Calculated properties

formula; case; method; remark; result
amorphous HfO₂ surface with an OH density of 6.7 nm⁻²; reaction O-H* + ZrCp(NMe2)3 → O-Zr(C5H5)(NMe2)2* + HNMe2 (first ligand exchange), 1.19 nm² cell; RPBE//r²SCAN+rVV10; "not checked against measurements; one patch of a glass that a learned potential made; other bonds change too"; "reaction energy after desorption of the gaseous product, relative to the separated reactants -0.64 eV; E(adsorbed products) − E(separated reactants), before desorption 0.15 eV; desorption energy E_des (gaseous product) -0.79 eV"
α-cristobalite SiO₂(101) with 4.9 Q3 silanols (single Si-OH) per nm²; "reaction La-O-H* + HfCl4 → La-O-HfCl3* + HCl (next cycle's ligand exchange; following O-H* + LaCp3 → O-La(C5H5)2* + CpH and then O-La(C5H5)2* + H2O → O-La(C5H5)(OH)* + CpH and then O-La(C5H5)(OH)* + H2O → O-La(OH)2* + CpH; the grafted La is bonded to two O and two OH of the surface), 1.63 nm² cell"; RPBE//r²SCAN+rVV10; "not checked against measurements; other bonds change too; the reference surface relaxed to a lower form"; "reaction energy after desorption of the gaseous product, relative to the separated reactants 0.31 eV; E(adsorbed products) − E(separated reactants), before desorption 0.44 eV; desorption energy E_des (gaseous product) -0.13 eV"
the reaction Ru(cod)* → Ru* + cod* on Ru(0001); cod: 1,5-cyclooctadiene; rev-vdW-DF2; this method puts whole depositions too far uphill; surface reaction energy ΔE, each adsorbate in its own cell -0.14 eV
reaction cyclo[C(CH2CH3)CH2CH2CHCH]* → EtCpH* + H* on Ru/Si-terminated CsCl-type RuSi(110); EtCpH: 1-ethylcyclopentadiene; r²SCAN+rVV10//rev-vdW-DF2; not checked against measurements; surface reaction energy ΔE, each adsorbate in its own cell -0.04 eV
a-Sc₂O₃; reaction Sc-O + H2O → Sc-OH + H-O of one molecule with one Sc-O bond, at one 2.14 Å bond picked as typical, with the attacked Sc bonded to 6 O, and the leaving O to 4 Sc at angles of 97°, 98° and 118° to the bond; PBE0-D3(BJ) on r²SCAN+rVV10 geometries; "the same calculation in r2SCAN+rVV10 missed its lab check on reaction energies; a learned potential made the glass; other bonds change too; the search is unsure in glasses with a metal; the attacked bond doesn't fully break"; product-state energy with the free molecule plus empty glass as the zero of energy (negative = more stable) 1.49 eV
elementary step CH₃CHCH* → CH₂CHCH* + H* on the Ni-terminated (100) surface of δ-Ni₂Si (axes b < a < c); -; r²SCAN+rVV10//rev-vdW-DF2; not checked against measurements; surface reaction energy ΔE, each adsorbate in its own cell 0.34 eV
the reaction Ti(C6H6)* → Ti(cyclo[CCHCHCHCHCH])* + H* on Si-terminated TiSi(210) (axes b < c < a); -; rev-vdW-DF2; this method puts whole depositions too far uphill; surface reaction energy ΔE, each adsorbate in its own cell -0.08 eV
reaction H₂O* + I* → HI* + OH* on the Cu(111) surface; -; RPBE//rev-vdW-DF2; not checked against measurements; surface reaction energy ΔE, each adsorbate in its own cell 1.75 eV
H₂O* dissociation to OH* + H* on Br/Mo(110) with 6.2 Br atoms/nm²; 1.12 nm² cell; rev-vdW-DF2; not checked against measurements; surface reaction energy ΔE, each adsorbate in its own cell -1.14 eV
the reaction CH3N(C)CH2* + O* → CH3N(C)CH* + OH* on W(110); -; r²SCAN+rVV10//rev-vdW-DF2; not checked against measurements; surface reaction energy ΔE, each adsorbate in its own cell 0.78 eV
surface reaction CH₂CNHCH₂_ads → CH₂CNHCH_ads + H_ads on single-crystal Rh(111); -; rev-vdW-DF2; not checked against measurements; surface reaction energy ΔE, each adsorbate in its own cell 0.02 eV
the reaction Ti(NH2)CpCl* → TiCpCl* + NH2* on N/Ti-terminated TiN(100); -; rev-vdW-DF2; this method puts whole depositions too far uphill; surface reaction energy ΔE, each adsorbate in its own cell 1.18 eV
dissociation of adsorbed SiHF₂ into SiHF* and F* on Si-terminated CoSi₂(111); -; RPBE//rev-vdW-DF2; not checked against measurements; surface reaction energy ΔE, each adsorbate in its own cell 0.26 eV
elementary step SiF₂N(CH₃)₂* → SiFN(CH₃)₂* + F* on Si-terminated MoSi₂(101̄1) (hexagonal phase); -; rev-vdW-DF2; not checked against measurements; surface reaction energy ΔE, each adsorbate in its own cell 0.07 eV
the reaction Ir(Cp)* → Ir* + (Cp)* on Al/Ir-terminated IrAl(110); -; optB88-vdW//rev-vdW-DF2; this method puts whole depositions too far uphill; surface reaction energy ΔE, each adsorbate in its own cell 1.03 eV
a-Si₃N₄ slab carrying 4.3 F and 4.3 NH per nm² of surface; etch step (*N)3SiF + COF2(g) → (*N)2SiF2 + *N(COF) (COF2 breaking the Si-N back bond), at the Si that starts bonded to F at 1.58, N at 1.73, N at 1.77 and N at 1.80 Å, whose 1.77 Å bond breaks, 1.16 nm² cell; r²SCAN+rVV10; "not checked against measurements; its edge-sharing tetrahedra may be unusually reactive; one patch of a glass that a learned potential made; one site of one small amorphous model; the surface is metastable, as it has a lower form"; energy of the product state with respect to the non-interacting reactants -1.40 eV
Si₄₀O₄₀N₁₈C₁₀H₁₄ model of amorphous SiOCN with 11 at.% hydrogen; reaction Si-N + H2 → Si-H + H-N of one molecule with one Si-N bond, at one 1.73 Å bond picked as typical, with the attacked Si bonded to 2 O, 1 N and 1 C, and the leaving N to 3 Si at angles of 116° and 118° to the bond; r²SCAN+rVV10; "this method missed its lab check on reaction energies; the glass is a bond-switching model; the attacked bond doesn't fully break"; product-state energy with the free molecule plus empty glass as the zero of energy (negative = more stable) 1.72 eV
AlH(CH₃)I_ads → Al(CH₃)I_ads + H_ads on aluminum-terminated theta-phase CuAl₂(001); -; RPBE//rev-vdW-DF2; this method puts whole depositions too far uphill; surface reaction energy ΔE, each adsorbate in its own cell 0.17 eV
SiI₂OCH₃(ads) → CH₃O(ads) + SiI₂(ads) on NbSi₂(101̄2) with Si termination; -; optB88-vdW//rev-vdW-DF2; "not checked against measurements; the surface itself rearranges"; surface reaction energy ΔE, each adsorbate in its own cell -0.10 eV
reaction Ru(C6H6)(chd)* → Ru(chd)* + C6H6* on Al-terminated RuAl(100); chd: 1,3-cyclohexadiene; rev-vdW-DF2; this method puts whole depositions too far uphill; surface reaction energy ΔE, each adsorbate in its own cell -2.46 eV
bare Pt(111); "reaction MoO2Cl2 → MoO2Cl* + Cl* at a full inhibitor layer of trimethoxy(propyl)silane (bound by Si(nPr)(OMe)3 → SiC6H15O3* + ½ H2; 1.8 per nm²), less one molecule per cell,, 1.67 nm² cell"; r²SCAN+rVV10; not checked against measurements; ΔE, separated reactants → adsorbed products -2.34 eV
GaN(0001) surface with hydrogen adatoms; reaction H* + H* → H2(g) (recombinative desorption) at two neighbouring top atoms (Ga-H and Ga-H), H on three top atoms in four, 1.05 nm² cell; HSE06-D3(BJ)//r²SCAN+rVV10; not checked against measurements; "reaction energy to the separated products 2.57 eV; reaction energy, final state = products on the surface before desorption 2.33 eV; desorption energy E_des (gaseous product) 0.24 eV"
amorphous Al₂O₃ surface with an OH density of 7.2 nm⁻²; reaction OH* + Hthd → thd* + H2O (Hthd = 2,2,6,6-tetramethyl-3,5-heptanedione (enol)), 2.22 nm² cell; ωB97M-V//r²SCAN+rVV10; "not checked against measurements; one patch of a glass that a learned potential made; the slab has a lower form"; "ΔE, separated reactants → adsorbed products -1.40 eV; overall energy change of reaction from isolated reactants to isolated products -0.60 eV; desorption energy E_des of the gas-phase product 0.80 eV"
reaction Rh(acac)2* + H* → Rh(acac)* + Hacac* on Al/Rh-terminated RhAl(110); Hacac: acetylacetone (enol), acac: acetylacetonate; RPBE//rev-vdW-DF2; this method puts whole depositions too far uphill; surface reaction energy ΔE, each adsorbate in its own cell -0.04 eV
CH₂OH(ads) → CH₂(ads) + OH(ads) on Al₃Ti(110) with Al termination; -; r²SCAN+rVV10//rev-vdW-DF2; not checked against measurements; surface reaction energy ΔE, each adsorbate in its own cell -1.52 eV
Si(100)-(2×1), with one H on each dimer atom; reaction Ru(cymene)(chd) → Ru(cymene)* + chd (Ru(cymene)(chd) = (1,3-cyclohexadiene)(p-cymene)ruthenium), 1.18 nm² cell; optB88-vdW//r²SCAN+rVV10; not checked against measurements; overall energy change of reaction from isolated reactants to isolated products -0.01 eV
the reaction SiI2OC(CH3)(CHC(CH3)(O))* → SiIOC(CH3)(CHC(CH3)(O))* + I* on Si-terminated PtSi(011) (axes b < a < c); -; r²SCAN+rVV10//rev-vdW-DF2; not checked against measurements; surface reaction energy ΔE, each adsorbate in its own cell -0.55 eV
a-MoO₃ surface (4.1 OH nm⁻²) representing the native oxide of molybdenum; reaction O-H* + Ru(acac)2(CO)2 → O-Ru(acac)(CO)2* + Hacac (Ru(acac)2(CO)2 = bis(acetylacetonato)dicarbonylruthenium), 1.46 nm² cell; HSE06-D3(BJ)//r²SCAN+rVV10; "not checked against measurements; one patch of a glass that a learned potential made"; overall energy change of reaction from isolated reactants to isolated products -0.78 eV
dissociation of adsorbed CH₂OH into HCHO* and H* on Si-terminated Mo₃Si(110); -; RPBE//rev-vdW-DF2; not checked against measurements; surface reaction energy ΔE, each adsorbate in its own cell 0.18 eV
clean Nb(110) slab; etch step XeF2(g) → F (on 3 Nb) + XeF (on 3 Nb) (XeF2 breaking its Xe-F bond), 1.23 nm² cell; RPBE//r²SCAN+rVV10; not checked against measurements; reaction energy ΔEr from the isolated reactants to the product -3.54 eV
CH₃C(CH₃)O(a) → CH₃CCH₃(a) + O(a) step on the C49-TiSi₂(021) slab terminated by Si (bulk cell with a < c < b); -; RPBE//rev-vdW-DF2; "not checked against measurements; the surface itself rearranges"; surface reaction energy ΔE, each adsorbate in its own cell -0.46 eV
H-free a-SiO_xC_y with 9 at.% C (cell composition Si₄₂C₁₀O₆₄); reaction Si-O + HF → Si-F + H-O of one molecule with one Si-O bond, at one 1.67 Å bond picked for a low transition state, with the attacked Si bonded to 4 O, and the leaving O to 2 Si at an angle of 133° to the bond; r²SCAN on r²SCAN+rVV10 geometries; "the same calculation in r2SCAN+rVV10 missed its lab check on reaction energies; the glass is a bond-switching model"; product-state energy with the free molecule plus empty glass as the zero of energy (negative = more stable) -1.74 eV